Simulation summary

Formula & Symmetry & Case & Theory & Remark & E$_{surf}$ [J/m²] \\
\hline
V$_2$PtSi$_2$ (100) surface & #127 & 12.4 Å film & SevenNet-l3i5 (machine-learned potential) & - & 1.3 \\
Ti$_5$In$_2$Sb (100) surface & #139 & 10.4 Å film & r²SCAN+SOC & doubtful: it includes the strain energy of another functional's geometry & 1.5 \\
MgHf$_2$Ni$_4$Al (10$\bar{1}$0) surface & #164 & 10.7 Å film & r²SCAN+rVV10 & - & 2.7 \\
ScCuOS & R-3m & (11-20) surface, 7.2 Å film & GGA-PBEsol & - & 0.8 \\
Ba$_2$Zn (110) surface & #139 & 8.6 Å film & r²SCAN+SOC & doubtful: it includes the strain energy of another functional's geometry & 0.4 \\
LaCo$_2$P$_2$ (100) surface & #129 & 8.0 Å film & r²SCAN & - & 1.3 \\
LaPdCd (10$\bar{1}$0) surface & #189 & 19.8 Å film & vdW-DF-cx & doubtful: it includes the strain energy of another functional's geometry & 1.5 \\
CsRbTe$_3$ (110) surface & #36 & 6.8 Å film & LDA & doubtful: it includes the strain energy of another functional's geometry & 0.2 \\
Y$_4$SnTe$_4$ (010) surface & #12 & 8.6 Å film & r²SCAN+SOC & doubtful: it includes the strain energy of another functional's geometry & 0.8 \\
Ga$_4$AlP$_3$Sb$_2$ (010) surface & #8 & 4.0 Å film & GGA-PBEsol & - & 0.6 \\
AgBr$_3$ (10$\bar{1}$0) surface & #166 & 12.1 Å film & r²SCAN-L & doubtful: it includes the strain energy of another functional's geometry & 0.1 \\
Ga2Si2O7 & P21/c & (010) surface, 9.4 Å film & LDA & doubtful: it includes the strain energy of another functional's geometry & 1.3 \\